tetragonal SnZnCuAgTe4 [#82], Li at the Zn position by HSE06 => charge-state transition level (0/1−) referenced to the VBM 0.06 eV, charge-state transition level (0/1−) under the CBM 0.38 eV
orthorhombic RhSbS3 [#62], Sb vacancy by r²SCAN with HSE06 band edges (remark: further charges may be stable) => number of unpaired electrons (q = +1) 0.00, number of unpaired electrons (q = -1) 0.00, number of unpaired electrons (q = -2) 1, number of unpaired electrons (q = -3) 0.00